Task: estimate the HSE06 ΔSCF result for an N atom (bonded to 1 Al at 1.90 Å and 3 Ga at 1.95 to 1.97 Å; 3.9 Å from the defect's centre; 5.9 Å into the Al0.25Ga0.75N from the interface at the N face (000-1) of Al0.25Ga0.75N) at interstitial H (charge -1; 4.5 Å into the Al0.25Ga0.75N from the interface at the N face (000-1) of Al0.25Ga0.75N) in a stack of SiO$_2$ on the polar planes of Al$_{0.25}$Ga$_{0.75}$N (remark: atoms' shifts narrowly missed their lab check; one small model of the interface).
Answer: XPS binding-energy shift of N 1s from the same atom's defect-free value -0.31 eV

Q: What does PBEsol on r2SCAN geometries give for a substitutional Fe impurity at the Al site in tetragonal NbAl$_3$ (I4/mmm) (most stable of the symmetry-inequivalent sites, chemical-potential limits from the pure elements or the onset of spontaneous vacancies, other compounds neglected) (remark: not checked against measurements)?
A: The defect formation energy of dissolved Fe, Nb-rich chemical potentials, bulk Fe reference is 0.83 eV and the defect formation energy of dissolved Fe, Al-rich chemical potentials, bulk Fe reference is 1.40 eV.

Q: What does LAK ΔSCF on r2SCAN geometries give for an O atom (bonded to 1 Zr at 2.12 Å, 2 W at 2.15 to 2.17 Å and 1 La at 2.53 Å; bonded to the added La; 1.5 Å outside the electrode's outer plane that the polarization points towards) at La on Zr's site (2.7 Å into the orthorhombic Hf0.5Zr0.5O2 from the electrode's outer plane that the polarization points towards) in a stack of orthorhombic Hf0.5Zr0.5O2 between W(001) electrodes with 6.0 more O per nm² (remark: atoms' shifts narrowly missed their lab check; one small model of the interface; the stack has a lower, rebuilt form; includes a wider rearrangement of the stack; the oxide's binding energies are probably too high)?
A: The O 1s BE (vs. E$_F$, calibrated to one measured line) is 530.59 eV.

Q: What does ωB97M(2) with measured sublimation enthalpies give for the reaction Ir(hfac)(CO)2(g) + Zn(C2H5)2(g) → Ir(s) + Zn(C2H5)(hfac)(g) + C2H4(g) + 2 CO(g) + 1/2 H2(g) (hfac: hexafluoroacetylacetonate) (remark: the same calculation in ωB97M-V missed its lab check)?
A: The reaction enthalpy at 298 K is 1.09 eV.

Q: What does HSE06 on r2SCAN geometries give for a Ga atom (bonded to 4 O; 2.98 Å from the defect) (the higher in coupling of 2 such) at interstitial H (charge -1; as H on metal; nearest metals Zn at 1.6 Å, Zn at 1.7 Å, Zn at 2.7 Å, Zn at 2.9 Å and Zn at 3.0 Å) in amorphous Ga-Zn oxide (Ga:Zn = 1:5) (remark: such values missed their lab check; a learned potential made the glass; usually not the lowest form at this charge; includes a lasting rearrangement of the glass)?
A: The NQCC C_Q for Ga-71 is 11.9 MHz.

Task: estimate the ωB97X-D3(BJ) result for gaseous SiCpF2⁻ (singlet, anion of: (cyclopentadienyl)difluorosilicon).
Answer: shortest centre–ligand Si–C bond distance 2.132 Å, center-to-ligand d$_{max}$(Si–C) 3.396 Å, centre-to-ligand Si–F distance 1.680 Å, ∠(Cp_cent–Si–F) 111 deg and θ(F–Si–F) 96 deg

Task: estimate the HSE06 on r2SCAN+rVV10 geometries result for a perovskite BaZrO$_3$ supercell of 8 formula units with 1 Zr replaced by Ca and 1 O removed (lowest-energy configuration found, zero stress, space group Pm) (remark: not checked against measurements).
Answer: calculated E$_{gap}$ 4.15 eV

Q: What does HSE06 on r2SCAN geometries give for an O atom (bonded to 3 Ga at 1.91 to 2.00 Å) in amorphous In-Ga oxide (In:Ga = 1:2) (defect-free, quenched sample 3) (remark: such values missed their lab check; a learned potential made the glass)?
A: The nuclear quadrupole coupling constant C_Q of ¹⁷O is 5.74 MHz.